Calculated properties

transition-state theory on HSE06-D3(BJ)//r²SCAN+rVV10 predicts that the reaction O-H* + Ru(EtCp)(NC4H4) → O-Ru(EtCp)* + pyrrole (Ru(EtCp)(NC4H4) = (ethylcyclopentadienyl)(pyrrolyl)ruthenium) on amorphous SiO2 with a methylated surface, used as a model of SiOCH, having 2.8 Si-CH3 and 1.4 OH per square nanometer (1.45 nm² cell, gas at 10 Pa) (remark: r2SCAN+rVV10 missed its lab check on sticking probabilities; one patch of a glass that a learned potential made; the slab may have a lower form) has a lg(r_net / s⁻¹) per site, competing pathways excluded, T = 150 °C of -8.9, a lg(r_net / s⁻¹) per site, competing pathways excluded, T = 250 °C of -6.6, a lg(r_net / s⁻¹) per site, competing pathways excluded, T = 350 °C of -5.1 and a lg(r_net / s⁻¹) per site, competing pathways excluded, T = 450 °C of -4.4.